DFT results

Compound, Symmetry, Functional, E_form [eV per atom]
MoCu3, Pmmn, SevenNet-0 (machine-learned potential), 0.20
MgAg2GeTe4, Ama2, r2SCAN meta-GGA, -0.33
Al3B2Sb5, I-4m2, r2SCAN meta-GGA, 0.13
Au5In, P4/mmm, GGA-PBEsol, -0.06